Calculated properties

formula & space group & system & theory & remark & result \\
\hline
monoclinic HfO2 & P21/c & interstitial H next to interstitial H, charge -1, spin 1/2, about Ci symmetry, nucleus: Hf with 2 H at 2.05 to 2.49 Å and 7 O at 2.07 to 2.28 Å, 2.05 Å from the atom with the most spin, mean of 2 alike & HSE & hardly checked against measurements for such a metal; this charge is never the stable one; the orbital term is left out, and may be large; the isotropic part lacks core polarization & principal ¹⁷⁷Hf hyperfine value (smallest in size) 54.4 MHz; principal ¹⁷⁷Hf hyperfine value (middle in size) 57.8 MHz; principal ¹⁷⁷Hf hyperfine value (largest in size) 82.7 MHz \\
the gas-phase dissociative electron attachment e⁻ + disilazane → SiH3NH⁻ + SiH3 & - & - & PBE0-D3(BJ)//ωB97X-D3(BJ) & not checked against measurements & thermochemical threshold energy at 0 K 2.55 eV \\
cyclo[CCCH2CHCHCCHCH] adsorbed on Al/Ir-terminated IrAl(110) & - & - & optB88-vdW//rev-vdW-DF2 & the same calculation in rev-vdW-DF2 missed its lab check & formation energy (against CH4(g) and H2(g)) 9.26 eV \\
AbBcA BaCcB → AbBcA CbAaC sliding pathway of bilayer α-In2Se3 with its four-coordinate sides on the outside & - & biaxial strain of -2%, stacking sequence read from the bottom up, capital letters denote anions & r2SCAN+rVV10 & this method missed its lab check; a layer's own planes slip at some shifts, so it may keep its form only by symmetry & width of a shear domain wall (Frenkel-Kontorova model) 3.74 nm \\
Ti(N(CH3)2)2Cl2* + AlH(CH3)2* → Ti(N(CH3)2)2Cl* + AlH(CH3)2Cl* on the Al-terminated γ-TiAl(110) surface & - & - & r2SCAN+rVV10//rev-vdW-DF2 & the same calculation in rev-vdW-DF2 missed its lab check; the saddle is only one stage's, and another may be higher; DFT didn't follow the whole path; the slab's lower magnetic state isn't used & activation barrier from the separately adsorbed reactants 1.00 eV \\
Sr-doped tetragonal (P42/nmc) ZrO2 with Sr on 9.38% of cation sites and compensating vacancies on 4.69% of O sites & - & fully relaxed Zr29Sr3O61 supercell, one special quasi-random structure & HSE06 on r2SCAN+rVV10 geometries & not checked against measurements; the tetragonal cell is distorted, and is tetragonal only on average; nearer to cubic than to tetragonal & calculated band gap (counting any defect levels) 5.18 eV \\
slab of Al0.25Ga0.75N with Si3N4-covered polar faces & - & N vacancy (charge +3; 2.3 Å into the amorphous Si3N4 from the interface at the N face (000-1) of Al0.25Ga0.75N; nearest its centre are N at 1.7 Å, Si at 2.2 Å and Si at 2.3 Å) in a stack & PBEsol on HSE06 geometries & atoms' shifts narrowly missed their lab check; one small model of the interface; includes a wider rearrangement of the stack & initial-state N 1s binding-energy shift caused by the defect (one atom 2.8 Å from the defect's centre) 1.49 eV; initial-state N 1s binding-energy shift caused by the defect (one atom 2.9 Å from the defect's centre) 0.95 eV; initial-state N 1s binding-energy shift caused by the defect (one atom 3.0 Å from the defect's centre) 1.72 eV; initial-state Si 2p binding-energy shift caused by the defect (one atom 3.2 Å from the defect's centre) 1.40 eV; initial-state N 1s binding-energy shift caused by the defect (one atom 3.4 Å from the defect's centre) 1.35 eV; initial-state Si 2p binding-energy shift caused by the defect (one atom 3.4 Å from the defect's centre) 1.18 eV \\
Al(CH3)2I* → Al(CH3)2* + I* on the Al-terminated Al3Ti(110) surface & - & - & RPBE//rev-vdW-DF2 & this method puts whole depositions too far uphill; an adsorbate has partly split & reaction energy (each species adsorbed separately) -0.19 eV \\
oxygen vacancy in 4:1:1 amorphous In-Ga-Zn oxide (In:Ga:Zn cation ratio) & - & averaged over 4 sites with 3 In and 1 Zn around the O site & HSE & a learned potential made the glass; not checked against measurements & lowest single-hop barrier (charge +2, the vacancy moves) 0.49 eV \\
gas-phase reaction Ir(acac)(cod) → Ir(CH3)(cod) + CH3C(O)CHCO & - & acac: acetylacetonate, cod: 1,5-cyclooctadiene & CCSD(T)//PBE0-D3(BJ) & not checked against measurements & reaction enthalpy at 298 K 317.6 kJ/mol \\
SiO2(0001) (α-quartz) with a surface hydroxyl density of 9.7 nm⁻² in the form of geminal silanols & - & etch step (*O)2SiF2 + HF(g) + HF(g) → (*O)SiF3 + *OH + HF(g) (HF breaking the Si-O back bond, with a second HF as the proton's relay), simulation cell with a 1.44 nm² cross-section parallel to the surface & RPBE//r2SCAN+rVV10 & not checked against measurements; a better way to the gas may need less & desorption energy of the gaseous product -0.01 eV \\
Cu(111) (clean surface) & - & reaction HfCp(NMe2)3 → Hf(C5H5)(NMe2)2* + NMe2* (HfCp(NMe2)3 = (cyclopentadienyl)tris(dimethylamido)hafnium) at a full inhibitor layer of pyrrole (bound by pyrrole → C4H4N* + ½ H2; 4.0 per nm²), less one molecule per cell,, 1.48 nm² surface unit cell, gas-phase pressure of 10 Pa & transition-state theory on optB88-vdW//r2SCAN+rVV10 & not checked against measurements; a surface atom is drawn up, over an unknown barrier; from a constrained structure, not a true saddle; the inhibitors move aside, over an unknown barrier; with estimated vibrations & log10 of the rate constant of the reaction from the adsorbed state in s⁻¹ (250 °C) -3.6 \\
4H-SiC & - & point defect Ni_{i}, spin magnetic moments of 2 and 1 μB in charge states +2 and +1, respectively, metastable in charge state +1 & HSE06 + one-dimensional multiphonon theory & such values missed their lab check badly, and real capture can be far faster & direct multiphonon capture cross-section at 300 K (hole capture at charge +1) 5.3e-17 cm²; direct multiphonon capture cross-section at 150 K (hole capture at charge +1) 1.1e-17 cm²; direct multiphonon capture cross-section at 450 K (hole capture at charge +1) 1e-16 cm²; direct multiphonon capture coefficient at 300 K (hole capture at charge +1) 4.9e-10 cm³/s; activation energy of the capture cross-section near 300 K (hole capture at charge +1) 0.05 eV \\
bare (0001) surface of α-Al2O3 & - & O atom (in C5H7O2; bonded to C, and to Al of the surface; accepting an H bond from O; one of 2 alike) of reacted acetylacetone (enol) (split into C5H7O2 (on Al) and H (on O)), adsorbate coverage of 0.73 per nm² & r2SCAN+rVV10 & other products may be lower & bond length O-C 1.28 Å; bond length O-Al (to the surface) 1.88 Å; hydrogen-bond length from H to its acceptor (accepted from O) 2.04 Å; height above the adsorbate-free surface's top heavy atom 2.0 Å \\
Nb-substituted InGaZnO4 (R3m, 11.1% of the Zn sublattice, 1.4×10²¹ cm⁻³) & - & gallium and zinc occupying different crystal layers, neutral dopant superlattice, r2SCAN cell parameters of the undoped host, SOC excluded & LAK on r2SCAN geometries & the same calculation in HSE06 missed its lab check & calculated change in the band gap (undoped host with as many electrons in jellium) 0.017 eV; rise of the absorption edge (undoped host with as many electrons in jellium) 1.343 eV; optical effective mass (undoped host with as many electrons in jellium) 0.465 m_e; unscreened plasma energy (undoped host with as many electrons in jellium) 2.01 eV \\
the reaction CH3NCH* → CH3N* + CH* on Co(0001) & - & - & harmonic transition-state theory on optB88-vdW//rev-vdW-DF2 & the same calculation in rev-vdW-DF2 missed its lab check on barriers; the barrier may be too low, as DFT didn't follow the whole path & log10 of the forward rate constant in s⁻¹ (200 °C) 3.7; log10 of the forward rate constant in s⁻¹ (300 °C) 5.4; log10 of the forward rate constant in s⁻¹ (400 °C) 6.5; log10 of the backward rate constant in s⁻¹ (300 °C, per site at unit coverages) 1.2 \\
SH⁻ formation from PCl2(SH) by gas-phase DEA with loss of neutral PCl2 & - & - & PBE0-D3(BJ)//ωB97X-D3(BJ) & not checked against measurements & thermochemical threshold energy at 0 K 0.42 eV \\
fcc Cu(111)/TiN(001)/fcc Cu(111) junction with 4 atomic layers of rock-salt TiN & - & bottom-to-top order, 5:3:5 commensurate interface supercell (surface cells per layer), max. strain 2.3%, layer-to-layer twist of close-packed rows 14°, then 14°, top electrode twinned with respect to the bottom one & r2SCAN + Landauer transport & this method missed its lab check on sharp joins of pure metals; an idealized interface & specific resistance 2.28 fΩ m²; mean electron reflection probability 71.8 %; Landauer conductance per area 0.3151 ×10¹⁵ S/m² \\
GaSb & - & point defect N_{i}, Δμ_i = 0 for all elements, relative to the elemental phases & r2SCAN+rVV10 with HSE06 band edges & an unsure finite-size correction; a lower state may be missing; not checked against measurements & formation energy with Fermi level in mid gap 2.53 eV; most stable charge with Fermi level in mid gap -1 e \\
cubic Al & Fm-3m, cubic & Si-F complex (substitutional Si and off-center substitutional F on two Al sites), 108-site cell, d_pair = 3.23 Å, site-to-site distance 2.82 Å, 1 host neighbor in common, CN(F–Al) = 3 & PBEsol on rescaled r2SCAN geometries & the same calculation in r2SCAN missed its lab check on indium's pairs in Cu and Ag; takes r2SCAN's k-mesh correction, which is too large for this functional; may include binding to the vacancy beside F & binding energy (positive if they attract) 0.070 eV \\
amorphous Si3N4 with 4.3 NH2 and 4.3 NH per nm² & - & reaction N-H* + MoOF4 → N-MoOF3* + HF at a full inhibitor layer of acetic acid (bound by AcOH + NH2* → C2H3O2* + NH3; 4.3 per nm²), less one molecule per cell,, 1.16 nm² cell, gas at 10 Pa & transition-state theory on rev-vdW-DF2//r2SCAN+rVV10 & not checked against measurements; its edge-sharing tetrahedra may be unusually reactive; one patch of a glass that a learned potential made; the slab has a lower form; with estimated vibrations & log10 of the net rate per site in s⁻¹, ignoring competing reactions (250 °C) -0.7; log10 of the net rate per site in s⁻¹, ignoring competing reactions (400 °C) -0.5; log10 of the net rate per site in s⁻¹, ignoring competing reactions (550 °C) -0.4 \\
H2O adsorbate on the Co/Si-terminated CoSi2(110) facet & - & - & detailed balance with unit sticking on r2SCAN+rVV10//rev-vdW-DF2 & the same calculation in rev-vdW-DF2 missed its lab check on binding energies & log10 of the desorption rate constant in s⁻¹ (200 °C) 8.8; log10 of the desorption rate constant in s⁻¹ (300 °C) 9.7; log10 of the desorption rate constant in s⁻¹ (400 °C) 10.4 \\
amorphous Ga-Zn mixed oxide with a molar Ga-to-Zn ratio of 5:1 & - & O atom (neighbours Ga at 1.82 Å (which has 4 O), Ga at 1.85 Å (4 O), Zn at 2.05 Å (5 O)), defect-free quenched configuration #2 & LAK ΔSCF on r2SCAN geometries & not checked against measurements; a learned potential made the glass & core-level O 1s binding-energy shift (relative to its element's mean in the defect-free film) -0.07 eV \\
HCO adsorbed on Rh(111) & - & - & rev-vdW-DF2 & this method missed its lab check; some starts fell apart, so it may be short-lived & formation energy (against CH4(g), H2O(g) and H2(g)) 1.21 eV \\
gas-phase dissociation BCl3(NCMe) → BCl3 + MeCN & - & NCMe: acetonitrile & PBE0-D3(BJ)//ωB97X-D3(BJ) & not checked against measurements & bond dissociation energy at 0 K 0.40 eV \\
orthorhombic Ta3N5 & - & point defect C_{i} & HSE & - & distance from the C atom to its nearest neighbour, N (charge +4) 1.35 Å; distance from the C atom to its nearest neighbour, N (charge +2) 1.34 Å; distance from the C atom to its nearest neighbour, N (charge -2) 1.50 Å \\
m-HfO2(001) between two Ti3AlC(001) contacts & - & Al atom (bonded to 7 Ti at 2.80 to 3.05 Å and 1 Hf at 3.36 Å; in the electrode's outer plane) in a stack & LAK ΔSCF on r2SCAN geometries & atoms' shifts narrowly missed their lab check; one small model of the interface; the stack's own moments are left out; the frozen core made Al's shifts 12% off in test molecules & core-level Al 2p binding-energy shift (relative to the mean line inside the electrode) 0.13 eV \\
Pd_Ni in NiSi(111) (Ni/Si-terminated, site depth 1.7 Å) & - & indices refer to a cell with b < a < c & BEEF-vdW on rescaled rev-vdW-DF2 geometries & the same calculation in rev-vdW-DF2 missed its lab check on pure metals & substitution energy (Pd taken from solid Pd, Ni returned to ferromagnetic solid Ni) 0.24 eV; segregation energy (from the like site 4.0 Å deep, negative if this site is favored) -0.09 eV \\
Mo(110) (clean surface) & - & reaction Mo(cht)(CO)3 → Mo(cht)(CO)2* + CO* (Mo(cht)(CO)3 = tricarbonyl(cycloheptatriene)molybdenum) at a full inhibitor layer of aniline (bound by aniline → C6H6N* + ½ H2; 2.6 per nm²), less one molecule per cell,, 1.54 nm² surface unit cell, gas-phase pressure of 10 Pa & transition-state theory on r2SCAN+rVV10 & not checked against measurements; a spectator ligand has slipped on or left its metal; an unconfirmed saddle; with estimated vibrations & Arrhenius activation energy of the reaction from the adsorbed state (250 °C) 1.22 eV; log10 of the prefactor of the reaction from the adsorbed state in s⁻¹ (250 °C) 13.1; log10 of the rate constant of the reaction from the adsorbed state in s⁻¹ (250 °C) 1.3; log10 of the reverse rate constant in s⁻¹ (250 °C) 11.1; log10 of the forward rate per site in s⁻¹, ignoring the reverse reaction (250 °C) 1.3 \\
hexagonal Ta2AlC & P63/mmc, hexagonal & neutral point defect V_{C}, referenced to elemental C & r2SCAN+rVV10 on rescaled r2SCAN geometries & not checked against measurements & defect formation energy 2.21 eV \\
cubic RuAl & Pm-3m, cubic & under (110)[1-10] shear, all other stress components relaxed & r²SCAN & - & volume change (at 21% shear strain) 1.7 %; volume change (at 23.5% shear strain) 2.1 %; volume change (at 24.5% shear strain) 2.3 %; volume change (at 25.4% shear strain) 2.5 %; volume change (at 26.2% shear strain) 2.6 %; volume change (at 28% shear strain) 2.9 % \\
amorphous SiO2 with one OH group to six Si (modelled as Si36O75H6) & - & one Ne atom, at one cell's lowest site, centred 3.01 Å from the nearest atom of the undisturbed glass, closest contact Ne to H 3.01 Å & rev-vdW-DF2 on r2SCAN+rVV10 geometries & not checked against measurements; the glass is a bond-switching model & solution energy (from the free gas, negative if bound) -0.11 eV \\